[r²SCAN+rVV10] InLaS2 (space group P6_3/mmc): mean electron effective mass = 0.80 m_e
[r²SCAN+rVV10] Al2ZnTe2Se2 (space group C2): mean electron effective mass = 0.26 m_e
[r2SCAN] Sn2CaBaO6 (space group Pmn2_1): mean electron effective mass = 0.34 m_e
[r²SCAN+rVV10] AgKS (space group Pnma): mean electron effective mass = 0.86 m_e
[r2SCAN] Sr7ZrN6 (space group Pbcn): mean electron effective mass = 0.42 m_e
[r²SCAN+rVV10] HfCs2Br4Cl2 (space group C2/m): mean electron effective mass = 2.30 m_e
[r²SCAN+U] Bi2V3P6O24 (space group P1): mean electron effective mass = 36.00 m_e
[r2SCAN] Mg2SrBa3Te2O12 (space group R3m): mean electron effective mass = 0.39 m_e